DFT results

With PET-OMAD-S (machine-learned potential), we obtain for an Al substitutional on Sn (site 4 of 4) in Sn₄S₆SeTe [P3m1, no. 156] (1 in 16) (remark: doubtful: it includes the strain energy of another functional's geometry) a substitution energy E_sub of -0.8 eV. With r²SCAN, we obtain for a Sb substitutional on Se (site 1 of 3) in PdGeSe₃ [C2/m, no. 12] (1 in 18) (remark: doubtful: it includes the strain energy of another functional's geometry) a substitution energy E_sub of 1.3 eV. With PET-OMAD-S (machine-learned potential), we obtain for Ta substituting for Sc (14-fold site) in Sc3VRu4 [P4/mmm] (1 in 12) a substitution energy E_sub of -0.4 eV. With r²SCAN+D3(BJ)-ATM, we obtain for Sb substituting for P in Rh4SiP [R-3m] (1 in 4) a substitution energy E_sub of 2.1 eV. With optB86b-vdW, we obtain for a Co substitutional on Ru in CsCl-type ruthenium aluminide (1 in 16) (remark: doubtful: it includes the strain energy of another functional's geometry) a substitution energy E_sub of 0.1 eV. With PBEsol, we obtain for a Si substitutional on Al in Al₆Ge₅ [R3̄c, no. 167] (1 in 24) (remark: doubtful) a substitution energy E_sub of 0.9 eV. With LDA, we obtain for a P substitutional on Ga in hexagonal GaYO₃ [P6₃cm, no. 185] (1 in 6) (remark: doubtful: it includes the strain energy of another functional's geometry) a substitution energy E_sub of 3.1 eV. Calculations on a Sr substitutional on La in ScLaC [Pmmn, no. 59] (1 in 12) with r²SCAN yield a substitution energy E_sub of 0.5 eV. Calculations on In substituting for Cd (site 1 of 5) in Cd5STe4 [Cm] (1 in 15) with r²SCAN (remark: doubtful) yield a substitution energy E_sub of 0.9 eV. Calculations on S substituting for Sb in LiMnSb [P4/nmm] (1 in 8) with SevenNet-l3i5 (machine-learned potential) yield a substitution energy E_sub of -1.4 eV. Calculations on a Cu substitutional on Hg (next to 2 Se and 2 Te) in Hg₂Cd₃Se₄Te [P1, no. 1] (1 in 6) with MS-PBEl (remark: doubtful: it includes the strain energy of another functional's geometry) yield a substitution energy E_sub of 0.6 eV. With PBEsol, we obtain for a Ga substitutional on Zn (site 2 of 3) in Zn₃Cd₂Mg₃Se₈ [Pm, no. 6] (1 in 6) a substitution energy E_sub of 1.0 eV. Calculations on a Pd substitutional on Zn in ZnO (zinc oxide) (1 in 18) with N12 (remark: doubtful: it includes the strain energy of another functional's geometry) yield a substitution energy E_sub of 4.6 eV. With PBEsol, we obtain for a Ga substitutional on Zn (site 1 of 2) in ordered Cd₀.₇₅Zn₀.₂₅S [P3m1, no. 156] (1 in 6) a substitution energy E_sub of 1.1 eV. Calculations on Al substituting for Hg in Cu2HgI4 [P-42m] (1 in 4) with r²SCAN yield a substitution energy E_sub of -0.1 eV. With r²SCAN, we obtain for a Bi substitutional on S in β-CuCNS [P6₃mc, no. 186] (1 in 8) a substitution energy E_sub of 2.4 eV.